DD-PBE0 + transition-state theory with r2SCAN prefactors run on H at an interstitial site in amorphous In-Si oxide (In:Si = 14:1 at. ratio), independent structural model 6 with 152 atoms (remark: a learned potential made the glass; the activation energy is too high, to judge by measurements on In-Ga-Zn oxides) finished: log₁₀ D_q (cm² s⁻¹), q = +1, at 100 °C = -18.8, log₁₀ D_q (cm² s⁻¹), q = +1, at 200 °C = -15.1, log₁₀ D_q (cm² s⁻¹), q = +1, at 300 °C = -12.7, log₁₀ D_q (cm² s⁻¹), q = +1, at 400 °C = -11.0
HISS + transition-state theory with r2SCAN prefactors run on hydrogen interstitial (H_i) in a-In-Ga-Zn-O with In:Ga:Zn = 10:1:1, independent structural model 1 with 177 atoms (remark: a learned potential made the glass; the activation energy is too high, to judge by measurements) finished: log₁₀ D_q (cm² s⁻¹), q = +1, at 100 °C = -23.6, log₁₀ D_q (cm² s⁻¹), q = +1, at 200 °C = -18.9, log₁₀ D_q (cm² s⁻¹), q = +1, at 300 °C = -15.8, log₁₀ D_q (cm² s⁻¹), q = +1, at 400 °C = -13.6
HISS + transition-state theory with r2SCAN prefactors run on hydrogen interstitial (H_i) in a-In-Ga-Mg-O with In:Ga:Mg = 1:1:1, independent structural model 5 with 154 atoms (remark: a learned potential made the glass; the activation energy is too high, to judge by measurements on In-Ga-Zn oxides) finished: log₁₀ D_q (cm² s⁻¹), q = +1, at 100 °C = -27.6, log₁₀ D_q (cm² s⁻¹), q = +1, at 200 °C = -21.7, log₁₀ D_q (cm² s⁻¹), q = +1, at 300 °C = -17.9, log₁₀ D_q (cm² s⁻¹), q = +1, at 400 °C = -15.2
HSE06 (relaxed in HSE06) + transition-state theory with r2SCAN prefactors run on H at an interstitial site in amorphous In-Si oxide (In:Si = 5:1 at. ratio), independent structural model 3 with 155 atoms (remark: a learned potential made the glass; the activation energy is too high, to judge by measurements on In-Ga-Zn oxides) finished: common logarithm of the defect's effective diffusion coefficient in cm² s⁻¹, 400 °C, E_F = E_C, trapping at charge -1 included = -12.0
HSE06 (relaxed in HSE06) + transition-state theory with r2SCAN prefactors run on oxygen vacancy (V_O) in amorphous indium zinc oxide with In:Zn = 1:2, independent structural model 5 with 156 atoms (remark: a learned potential made the glass; not checked against measurements; corrected for the glass's own relaxation) finished: log₁₀ D_q (cm² s⁻¹), q = +2, at 100 °C = -19.7, log₁₀ D_q (cm² s⁻¹), q = +2, at 200 °C = -15.5, log₁₀ D_q (cm² s⁻¹), q = +2, at 300 °C = -12.8, log₁₀ D_q (cm² s⁻¹), q = +2, at 400 °C = -10.9
HISS + transition-state theory with r2SCAN prefactors run on hydrogen interstitial (H_i) in a-In-Sn-Zn-O with In:Sn:Zn = 3:1:2, mean of the samples (remark: a learned potential made the glass; the activation energy is too high, to judge by measurements on In-Ga-Zn oxides) finished: log₁₀ D_q (cm² s⁻¹), q = +1, at 100 °C = -17.3, log₁₀ D_q (cm² s⁻¹), q = +1, at 200 °C = -14.0, log₁₀ D_q (cm² s⁻¹), q = +1, at 300 °C = -11.9, log₁₀ D_q (cm² s⁻¹), q = +1, at 400 °C = -10.4
HSE06 + transition-state theory with r2SCAN prefactors run on interstitial H in amorphous InGaZnO4 of low density (4.75 g/cm³), 168-atom sample no. 5 (remark: a learned potential made the glass; the activation energy is too high, to judge by measurements) finished: log₁₀ D_q (cm² s⁻¹), q = +1, at 100 °C = -20.7, log₁₀ D_q (cm² s⁻¹), q = +1, at 200 °C = -16.5, log₁₀ D_q (cm² s⁻¹), q = +1, at 300 °C = -13.9, log₁₀ D_q (cm² s⁻¹), q = +1, at 400 °C = -12.0
HSE06 + transition-state theory with r2SCAN prefactors run on hydrogen interstitial (H_i) in a-In-Ga-Zn-O with In:Ga:Zn = 1:3:6, independent structural model 1 with 154 atoms (remark: a learned potential made the glass; the activation energy is too high, to judge by measurements) finished: log₁₀ D_q (cm² s⁻¹), q = +1, at 100 °C = -16.6, log₁₀ D_q (cm² s⁻¹), q = +1, at 200 °C = -13.4, log₁₀ D_q (cm² s⁻¹), q = +1, at 300 °C = -11.4, log₁₀ D_q (cm² s⁻¹), q = +1, at 400 °C = -9.9
r2SCAN + transition-state theory run on interstitial H in amorphous In-Ga oxide (In:Ga = 1:1), 180-atom sample no. 7 (remark: a learned potential made the glass; the activation energy is too high, to judge by measurements) finished: log₁₀ D_q (cm² s⁻¹), q = +1, at 100 °C = -21.7, log₁₀ D_q (cm² s⁻¹), q = +1, at 200 °C = -17.3, log₁₀ D_q (cm² s⁻¹), q = +1, at 300 °C = -14.4
HISS + transition-state theory with r2SCAN prefactors run on hydrogen interstitial (H_i) in a-In-Ga-Zn-O with In:Ga:Zn = 1:1:2, independent structural model 8 with 162 atoms (remark: a learned potential made the glass; the activation energy is too high, to judge by measurements) finished: common logarithm of the defect's effective diffusion coefficient in cm² s⁻¹, 100 °C, E_F = E_C, trapping at charge -1 included = -16.8, common logarithm of the defect's effective diffusion coefficient in cm² s⁻¹, 400 °C, E_F = E_C, trapping at charge -1 included = -10.0
r2SCAN + transition-state theory run on interstitial H in amorphous In-Ga-Sn-Zn oxide (In:Ga:Sn:Zn = 2:1:1:2), mean over samples (remark: a learned potential made the glass; the activation energy is too high, to judge by measurements on In-Ga-Zn oxides) finished: common logarithm of the defect's effective diffusion coefficient in cm² s⁻¹, 100 °C, E_F = E_C, trapping at charge -1 included = -17.8, common logarithm of the defect's effective diffusion coefficient in cm² s⁻¹, 200 °C, E_F = E_C, trapping at charge -1 included = -14.3, common logarithm of the defect's effective diffusion coefficient in cm² s⁻¹, 300 °C, E_F = E_C, trapping at charge -1 included = -12.0, common logarithm of the defect's effective diffusion coefficient in cm² s⁻¹, 400 °C, E_F = E_C, trapping at charge -1 included = -10.5